Calculated properties

N at the asymmetric 70° grain boundary (10 -6 -4 1)/(8 -6 -2 -9) in hcp Ru, lowest arrangement found, 1.99 solute atoms per nm² | DFT-r2SCAN (remark: not checked against measurements; a lower structure may exist) | segregation energy from its most stable site in bulk Ru (negative if bound) (mean per solute atom): -2.11 eV